Computed values

## VPd2 (space group Immm), no spin
r2SCAN meta-GGA results
D_calc: 10.35 g cm⁻³
E_coh per atom: 4.56 eV per atom
total DOS at the Fermi energy: 0.81 per eV per atom

## RhCoTiSi (space group F-43m)
r2SCAN+rVV10 results
formation energy from the elements: -0.79 eV per atom

## KIn5S8 (space group C2/m)
r2SCAN meta-GGA results
net magnetization: 0.00 μ_B/atom

## VCoNiSe4 (space group Imma)
r2SCAN meta-GGA results
net magnetization: 0.02 μ_B/atom

## UNaO3Br (space group Cmcm), NSP calculation
r2SCAN meta-GGA results
bulk modulus B_0: 35 GPa

## ordered Sr0.5Ca0.5CuO2 (space group I-42m)
DFT (PBE) results
net magnetization: 0.00 μ_B/atom

## ordered TlBr0.5Cl0.5 (space group R-3m)
r2SCAN meta-GGA results
ε_∞ (r2SCAN): 4.47

## Fe2SrAsP (space group I4mm)
r2SCAN meta-GGA results
largest atomic magnetic moment: 2.67 Bohr magnetons
saturation magnetization: 0.00 T
abs(P(E_F)): 0.0 %
ferromagnetic stabilization energy relative to the lowest competing magnetic order: -247 meV per magnetic atom